| Crystal | System | Functional | Remark | Removal energy (at the easiest site found, with any ligands taken from the surface) [eV] |
|---|---|---|---|---|
| initially bare Rh(100), after adsorbing 27.9 F per nm² | removal of one surface atom as Rh(g), 1.15 nm² cell | RPBE//r2SCAN+rVV10 | not checked against measurements; a rebuilt layer, which a real surface needn't reach; an upper bound; its electronic state is in doubt; r2SCAN+rVV10's magnetism here may be an artefact | 4.49 |
| 4H-SiC(000-1), with one H on each top C atom, after replacing 6.1 H per nm² by F | removal of one surface atom as CF4(g), 0.98 nm² cell | RPBE//r2SCAN+rVV10 | not checked against measurements; a rebuilt layer, which a real surface needn't reach; an upper bound; on the hexagonally stacked one of this polytype's two terraces | 12.94 |
| initially bare Ge(100), with buckled dimers (p(2×2)), after adsorbing 12.5 N per nm² | removal of one surface atom as Ge(g), 1.28 nm² cell | r2SCAN+rVV10 | not checked against measurements; a rebuilt layer, which a real surface needn't reach; an upper bound | 4.53 |
| initially bare monoclinic WO3(001), after adsorbing 1.8 HCl per nm² | removal of one surface atom as H2O(g), 1.08 nm² cell | r2SCAN+rVV10 | not checked against measurements; an upper bound | 1.42 |
| Si(111), with one OH on each top Si atom, after replacing 7.8 OH per nm² by Cl | removal of one surface atom as SiCl2(g), 1.15 nm² cell | HSE06//r2SCAN+rVV10 | not checked against measurements; an upper bound | 5.54 |